CO adsorbed on Ru(0001) precovered with 3.9 N per nm², 1.02 nm² cell | optB88-vdW//rev-vdW-DF2 (remark: the same calculation in rev-vdW-DF2 missed its lab check on clean surfaces; the search may have missed a lower arrangement of the layer) | adsorption energy E_ads (negative = bound): -1.83 eV | adsorption energy penalty vs. the clean surface (positive = weaker binding): 0.15 eV
TiCl4 bound to hydroxylated monoclinic ZrO2(-111), areal density of bridging OH 4.5/nm², molecular adsorption, coverage 0.75 nm⁻² | rev-vdW-DF2//r2SCAN+rVV10 (remark: not checked against measurements; a bond of the surface opens) | adsorption energy (negative if bound): -2.38 eV
H2O2 on an amorphous SiO2 film surface with [OH] = 4.1 nm⁻², molecular adsorption, coverage 0.69 nm⁻² | ωB97M-V//r2SCAN+rVV10 (remark: the same calculation in r2SCAN+rVV10 missed its lab check; one small patch, and a learned potential made the glass; the surface is metastable, as it has a lower form) | adsorption energy (negative if bound): -0.75 eV
SiCl4 on TiN(111) terminated by a complete O layer in the following N positions, with H on one third of the O, molecular adsorption, coverage 1.08 nm⁻² | vdW-DF2 (remark: not checked against measurements; an idealized termination) | adsorption energy (negative if bound): -0.49 eV
N2O adsorbed on bare InP(110), coverage 0.68 per nm², intact | RPBE-D3//r2SCAN+rVV10 (remark: the same calculation in r2SCAN+rVV10 missed its lab check; at best metastable, as a reacted form is lower in r2SCAN+rVV10) | adsorption energy (negative if bound): -0.22 eV
Zr(NMe2)4 adsorbed on bare Co(0001), molecular adsorption, coverage 0.68 nm⁻² | vdW-DF2 (remark: the same calculation in r2SCAN+rVV10 missed its lab check) | adsorption energy (negative if bound): -1.08 eV
SiCl3N(CH3)2 adsorbed on Ru/Si-terminated CsCl-type RuSi(110) | r2SCAN+rVV10//rev-vdW-DF2 (remark: the same calculation in rev-vdW-DF2 missed its lab check) | adsorption energy E_ads (negative = bound): -0.90 eV | ΔEf (references: CH4(g), NH3(g), SiH4(g), HCl(g), H2(g)): -1.91 eV
adsorption system of GaCl3 on hydroxylated HfO2(-111) (monoclinic phase), 2.3 terminal and 2.3 bridging OH nm^-2, molecular adsorption, coverage 0.76 nm⁻² | RPBE-D3//r2SCAN+rVV10 (remark: not checked against measurements; counts from the monomer, though the vapour can be largely dimers) | adsorption energy (negative if bound): -2.09 eV
MoBr3 on the Si-terminated (110) surface of Mo3Si | optB88-vdW//rev-vdW-DF2 (remark: the same calculation in rev-vdW-DF2 missed its lab check) | adsorption energy E_ads (negative = bound): -4.48 eV | E_form (ref. Mo(s), HBr(g), H2(g)): -3.91 eV
SiCl4 on Si0.5Ge0.5(100) with mixed Si–Ge dimers, OH on the Si end and H on the Ge end, on alternate sides of the row, molecular adsorption, coverage 0.82 nm⁻² | rev-vdW-DF2//r2SCAN+rVV10 (remark: not checked against measurements; one random arrangement of the alloy) | adsorption energy (negative if bound): -0.33 eV
SiH3(NiPr2) adsorbed on fluorinated β-Ga2O3(010), with 2.9 terminal F and 8.7 bridging F per nm², coverage 0.73 per nm², intact | r2SCAN+rVV10 (remark: not checked against measurements; the surface is metastable, as it has a lower form; at best metastable, as a reacted form is lower in r2SCAN+rVV10) | adsorption energy (negative if bound): -1.43 eV
SiCl3N(CH3)2 adsorbed on Si-terminated TaSi2(10-12) | RPBE//rev-vdW-DF2 (remark: the same calculation in rev-vdW-DF2 missed its lab check) | adsorption energy E_ads (negative = bound): 0.39 eV | ΔEf (references: CH4(g), NH3(g), SiH4(g), HCl(g), H2(g)): 0.20 eV
AlH(CH3)Cl adsorbed on Al-terminated RuAl(100) | optB88-vdW//rev-vdW-DF2 (remark: the same calculation in rev-vdW-DF2 missed its lab check) | adsorption energy E_ads (negative = bound): -2.30 eV | reaction energy to form it from solid aluminum and gaseous CH4, HCl and H2: -2.53 eV
SiH2Cl2 on bare CoSi2(111) terminated by a Si-Co-Si trilayer, molecular adsorption, coverage 0.91 nm⁻² | vdW-DF2 (remark: not checked against measurements; at best metastable, as a reacted form is lower in r2SCAN+rVV10) | adsorption energy (negative if bound): -0.33 eV
AlMe3 adsorbed on Pt(111), with a quarter layer of O in fcc hollows (2×2), molecular adsorption, coverage 0.94 nm⁻² | vdW-DF2 (remark: not checked against measurements; counts from the monomer, though the vapour can be largely dimers; at best metastable, as a reacted form is lower in r2SCAN+rVV10) | adsorption energy (negative if bound): -0.57 eV
CuO on Cu(111) | r2SCAN+rVV10//rev-vdW-DF2 (remark: the same calculation in rev-vdW-DF2 missed its lab check) | adsorption energy E_ads (negative = bound): -4.54 eV | E_form (ref. Cu(s), H2O(g), H2(g)): 1.54 eV
SiH2Cl2 adsorbed on a β-Si3N4(0001) surface terminated with 6.0 OH nm⁻² and 6.0 NH nm⁻², molecular adsorption, coverage 0.67 nm⁻² | HSE06-D3//r2SCAN+rVV10 (remark: not checked against measurements; the surface is metastable, as it has a lower form) | adsorption energy (negative if bound): -0.48 eV
adsorption system of WOCl4 on hydroxylated TiO2(001) (anatase), 4.7 terminal OH nm^-2, molecular adsorption, coverage 0.78 nm⁻² | ωB97M-V//r2SCAN+rVV10 (remark: not checked against measurements; the real surface's reconstruction is left out) | adsorption energy (negative if bound): -1.23 eV
SiHCl3 adsorbed on Mo(110) | rev-vdW-DF2 (remark: this method missed its lab check; some starts fell apart, so it may be short-lived) | adsorption energy E_ads (negative = bound): -0.62 eV | reaction energy to form it from the gases HCl, SiH4 and H2: -3.04 eV
CH3I adsorbed on C54-TiSi2(111) with Si termination | optB88-vdW//rev-vdW-DF2 (remark: the same calculation in rev-vdW-DF2 missed its lab check) | adsorption energy E_ads (negative = bound): -0.58 eV | reaction energy to form it from the gases CH4, HI and H2: 0.05 eV
N(CH3)3 on Ni(111) | RPBE//rev-vdW-DF2 (remark: the same calculation in rev-vdW-DF2 missed its lab check) | adsorption energy E_ads (negative = bound): 0.00 eV | reaction energy to form it from the gases CH4, NH3 and H2: 3.17 eV
atomic fluorine on clean p(2×2)-reconstructed Si(100) with asymmetric dimers, coverage of 0.85 nm⁻² | rev-vdW-DF2//r2SCAN+rVV10 (remark: the same calculation in r2SCAN+rVV10 missed its lab check) | adsorption energy (negative if bound): -5.61 eV | adsorption energy relative to ½ F2: -4.43 eV
Si2Cl6 adsorbate on a bare α-Al2O3(0001) slab, molecular adsorption, coverage 0.73 nm⁻² | HSE06-D3//r2SCAN+rVV10 (remark: not checked against measurements; at best metastable, as a reacted form is lower in r2SCAN+rVV10) | adsorption energy (negative if bound): -1.29 eV
Ru(EtCp)2 adsorbed on bare Ir(111), coverage 0.98 per nm², intact | r2SCAN+rVV10 (remark: this method missed its lab check; partly dissociated, with a bond stretched by over 18%; at best metastable, as a reacted form is lower in r2SCAN+rVV10) | adsorption energy (negative if bound): -1.41 eV
(benzene)(1,3-cyclohexadiene)ruthenium adsorbed on bare monoclinic WO3(001), molecular adsorption, coverage 0.92 nm⁻² | rev-vdW-DF2//r2SCAN+rVV10 (remark: not checked against measurements; the gap nearly closes, so it's sensitive to the cell and method) | adsorption energy (negative if bound): -1.02 eV
O3 adsorbed on 4H-SiC(0001), with one OH on each top Si atom, coverage 1.02 per nm², intact | HSE06-D3//r2SCAN+rVV10 (remark: not checked against measurements; the gap nearly closes, so it's sensitive to the cell and method; an idealized termination) | adsorption energy (negative if bound): -0.12 eV
InMe3 adsorbed on bare bixbyite In2O3(111), molecular adsorption, coverage 0.56 nm⁻² | RPBE-D3//r2SCAN+rVV10 (remark: not checked against measurements; at best metastable, as a reacted form is lower in r2SCAN+rVV10) | adsorption energy (negative if bound): -1.02 eV
InMe3 adsorbed on bare In0.5Ga0.5As(110), coverage 0.69 per nm², intact | r2SCAN+rVV10 (remark: this method missed its lab check; partly dissociated, with a bond stretched by over 18%; the alloy is an ordered stand-in) | adsorption energy (negative if bound): -1.54 eV
C2H6 adsorbed on fluorinated wurtzite ZnO(10-10), with 11.9 F per nm², coverage 0.75 per nm², intact | rev-vdW-DF2//r2SCAN+rVV10 (remark: not checked against measurements; the surface is metastable, as it has a lower form) | adsorption energy (negative if bound): -0.21 eV
MoF5 adsorbed on Si-terminated hexagonal MoSi2(10-11) | RPBE//rev-vdW-DF2 (remark: the same calculation in rev-vdW-DF2 missed its lab check; the surface itself rearranges) | adsorption energy E_ads (negative = bound): -0.93 eV | E_form (ref. Mo(s), HF(g), H2(g)): -1.60 eV
cyclopentadiene (C5H6) on the mixed Si/Ti termination of Ti5Si3(0001) | rev-vdW-DF2 (remark: this method missed its lab check; the program warned about an electronic state) | adsorption energy E_ads (negative = bound): -2.26 eV | reaction energy of formation from gaseous CH4 and gaseous H2: 3.74 eV
Ta(NMe2)5 adsorbed on bare MgO(100), coverage 0.71 per nm², intact | RPBE-D3//r2SCAN+rVV10 (remark: not checked against measurements) | adsorption energy (negative if bound): -1.21 eV